DFT results

With HSE06 on r2SCAN geometries, we obtain for an O atom (bonded to 2 In and 1 Ga at 1.88 to 2.04 Å) in a-In–Ga–Zn–O with cation ratio In:Ga:Zn = 2:3:1 (quenched sample no. 5, free of defects) (remark: such values missed their lab check; a learned potential made the glass) an oxygen-17 quadrupolar coupling C_Q of 5.55 MHz.

With r2SCAN on HSE06 geometries, we obtain for the Ga-Li pair (Ga_Si–Li_i) in α-quartz silica [P3_221] (charge -1, spin 1/2, about C1 symmetry, nucleus: O with 1 Si at 1.57 Å and 1 Ga at 1.85 Å, 1.85 Å from the atom with the most spin) (remark: this charge is never the stable one; in a test radical the isotropic part was over 25% off the all-electron value) an isotropic hyperfine parameter a for ¹⁷O of -59.4 MHz and a uniaxial hyperfine constant b of the oxygen-17 nucleus (A∥ = a + 2b) of -5.96 MHz.

Calculations on a Ga atom (neighbours O at 1.86, 1.89 and 1.90 Å; H at 1.57 Å; nearest metal In at 3.00 Å; 1.57 Å from the defect) at an O vacancy holding one H (charge -1; as H on metal; the missing O was bonded to 2 In, 1 Ga and 1 Zn; nearest metals In at 1.7 Å, Ga at 2.0 Å, In at 2.4 Å, Zn at 2.7 Å and Zn at 3.4 Å) in low-density non-crystalline InGaZnO4 (mass density 4.75 g/cm³) with LAK ΔSCF on r2SCAN geometries (remark: not checked against measurements; a learned potential made the glass; it may ionize in a larger cell; metals trap two of the electrons, and in HSE06 such forms are almost never as stable as charge +1; without the cell's charged background, about 0.2 eV higher per unit of positive charge) yield a Ga 2p XPS binding energy shift vs. the mean over Ga atoms in the defect-free film of 0.12 eV.

Calculations on one NH3 molecule in TiSi2O6 with an amorphous structure (lowest-energy solute site in one amorphous cell, centred 2.16 Å from the nearest atom of the solute-free host, minimum solute–host separation r(N–Ti) = 2.27 Å) with r2SCAN on r2SCAN+rVV10 geometries (remark: not checked against measurements; a learned potential made the glass; bonds of the glass change) yield a dissolution energy (referenced to the free gas, negative if favorable) of -0.78 eV.

With r2SCAN on HSE06 geometries, we obtain for O on N's site next to Zr on Al's site in wurtzite AlN [P63mc] (charge -1, spin 1/2, about Cs symmetry, nucleus: Zr with 1 O at 2.11 Å and 4 N at 2.11 to 2.80 Å, part of the defect and with the most spin) (remark: hardly checked against measurements for such a metal; the orbital term is left out, and may be large; the isotropic part lacks core polarization; in a test radical the isotropic part was over 25% off the all-electron value) an axial hyperfine parameter b of ⁹¹Zr (defined by A∥ = a + 2b) of 13.5 MHz.

With r²SCAN, we obtain for W diffusion along the Σ7 (21-30)[0001] symmetric tilt grain boundary in hcp Ru (remark: this method missed its lab check) an energy of substitutional W relative to the lowest-energy W configuration there of 0.00 eV, an energy of the W_Ru–V_Ru pair relative to the most stable W state there of 1.25 eV and a W interstitial(cy) energy relative to the W ground-state configuration there of 1.31 eV.

With rev-vdW-DF2, we obtain for CH3CH(CH2)CH3 adsorbed on Al-terminated Al3Ta(110) precovered with 17.2 Al per nm² (1.4 nm² cell) (remark: the surface itself rearranges) a minimum adsorbate–surface C–Al distance of 2.01 angstrom and a longest intra-adsorbate C-C bond length of 1.54 angstrom.

With r²SCAN, we obtain for an In atom (neighbours O at 2.05, 2.07, 2.09, 2.24 and 2.47 Å; nearest metal In at 3.13 Å) in amorphous In-Zn-O with In:Zn = 5:1 (quenched sample no. 7, free of defects) (remark: not checked against measurements; a learned potential made the glass) an initial-state In 1s binding energy relative to the average for indium in the defect-free film of 0.30 eV.

With r²SCAN, we obtain for monoclinic (P21/c) ZrO2 with N on 3.12% of the anion sites and compensating vacancies on 1.56% of the O sites (clamped to the polar phase's (111) plane at -2% biaxial strain, in its own lowest orientation, Zr32O61N2 cell) (remark: not checked against measurements; the monoclinic phase is strongly distorted) a relative energy (polar Pca2_1 film = 0) of -5.7 meV per formula unit.

With r2SCAN ΔSCF on r2SCAN+rVV10 geometries, we obtain for a Ti atom (bonded to 4 I, and to 4 Ir of the surface) of intact adsorbed TiI4 on clean Ir(111) surface (0.98 nm⁻² coverage) (remark: not checked against measurements; partly dissociated, with a bond stretched by over 18%; at best metastable, as a reacted form is lower; less sure for a transition metal in a compound) a core-level Ti 2p3/2 binding-energy shift (relative to Ti bonded to 4 I in gaseous titanium tetraiodide, after adding the adsorbate-free surface's work function) of -3.05 eV, an initial-state part of the Ti 2p3/2 shift (relative to Ti bonded to 4 I in gaseous titanium tetraiodide, after adding the adsorbate-free surface's work function) of -0.44 eV and a final-state (screening) part of the Ti 2p3/2 shift (relative to Ti bonded to 4 I in gaseous titanium tetraiodide, after adding the adsorbate-free surface's work function) of -2.61 eV.

Calculations on interstitial P in amorphous Cu50Zr50 (seeded in the largest open-volume sites and relaxed, site-averaged) with PBEsol on r2SCAN geometries (remark: not checked against measurements; a learned potential made the glass) yield a heat of solution relative to bulk P of -2.45 eV.

Calculations on the gas-phase oxidative addition MoCp2 + GeH4 → MoH(GeH3)Cp2 with ωB97X-D3(BJ) yield a q_Hirshfeld(Mo) in the first reactant of 0.36 e, a Ge–H interatomic distance for the bond undergoing reaction in the second reactant of 1.53 angstrom, a Mayer bond order (MBO) of the reactive Ge–H bond in the second reactant of 0.96 and a Hirshfeld charge of the germanium atom in the second reactant of 0.24 e.